DFT results

With PBEsol+DMFT, we obtain for AlB2-type B2Ti a largest screened d-shell local moment in the paramagnetic phase of 0.052 Bohr magnetons, a largest instantaneous d-shell moment m_inst of 1.552 Bohr magnetons and a quasiparticle mass enhancement 1/Z of 1.085. With r²SCAN, we obtain for CdS4Zn3 (space group Amm2) ((001) in-plane biaxial strain of +1.6%) a d_max from Cd to its first coordination shell of 2.506 angstrom and a strain perpendicular to the (001) plane of -2.065 %. Calculations on AgIn3Sb2Te2 (space group P-4m2) ((001) in-plane biaxial strain of +3%) with optB88-vdW yield a volume per atom of 37.1 Å³ per atom. With SevenNet-0 (machine-learned potential), we obtain for AlCuO6Sn2 (space group R3) (at 4 gigapascals) a volume per atom of 11.0 Å³ per atom.